Computed values

DFT (PBEsol) run on zirconium molybdenum carbide (Zr4Mo2C3) [P3m1, No. 156] finished: mean density of states in a window of roughly ±0.2 eV centred on EF = 0.990 states/eV per atom
rVV10+SOC run on Fe3SnTe2 [P63/mmc] finished: mean density of states in a window of roughly ±0.4 eV centred on EF = 0.784 states/eV per atom, largest atomic spin magnetic moment = 2.559 μ_B, maximum absolute m_orb over all atomic sites = 0.089 μ_B
HISS run on intermetallic Sr2Pd3CuBi4 [P-4m2, No. 115], ε_[100] = -1.6%, uniaxial finished: theoretical VBM–CBM gap = 0.0 eV
PET-MAD-S 1.6 (machine-learned potential) run on Ta8W [I4/mmm], +1.8% shear strain between [100] and [001] finished: strain energy per atom = 0.958 meV per atom, tangential stress = 0.950 GPa
hybrid DFT (HSE06) run on intermetallic Ti2RhAl5 [C2/m, No. 12] finished: heat of formation = -0.5 eV per atom
hybrid DFT (HSE06) run on barium iron lead oxide (Ba2FePbO6) [P4/mmm, No. 123] finished: magnetic moment per atom = 0.4 μB per atom
HSE12s run on calcium oxide (CaO2) [Pa-3, No. 205] finished: theoretical VBM–CBM gap = 6.2 eV
DFT (r2SCAN) run on Zr3Ir2PdAl3 [P-62m] finished: mean density of states in a window of roughly ±0.2 eV centred on EF = 0.383 states/eV per atom
DFT (r2SCAN) run on intermetallic Cr2Ru [Fd-3m, No. 227], under 1.5 GPa finished: volume = 12 Å³ per atom
PET-MAD-S 1.6+D3(BJ) (machine-learned potential) run on LiIn2AsS2 [I-4m2, No. 119] finished: min. optical phonon freq. at Γ (imag. as negative) = 56.02 cm^-1
hybrid DFT (HSE06) run on iron aluminum germanide (Fe6AlGe2) [P-62m, No. 189] (remark: doubtful: it relaxed to a cell whose proportions differ from the given one's by over 8%) finished: heat of formation = 0.0 eV per atom
DFT (r2SCAN) run on intermetallic UPtIn [P-62m, No. 189] finished: mean density of states in a window of roughly ±0.2 eV centred on EF = 1.141 states/eV per atom, DOS spin polarization near EF = 62.05 %, largest atomic spin magnetic moment = 2.374 μ_B
vdW-DF run on LaH2Br [R-3m, No. 166], +2.25% shear deformation between [11-20] and [0001] finished: theoretical minimum direct band gap = 2.908 eV
PBEsol+D3 run on Cd2SSe [R-3m], +3% shear strain between [1-100] and [11-20] finished: theoretical VBM–CBM gap = 0.0 eV
SOGGA run on cadmium rhodium telluride (CdRhTe) [F-43m, No. 216] finished: heat of formation = -0.2 eV per atom
vdW-DF2 run on Pt5SSe8Te [P3m1, No. 156], (0001) biaxial strain, ε = +1.5% finished: mean density of states in a window of roughly ±0.4 eV centred on EF = 0.283 states/eV per atom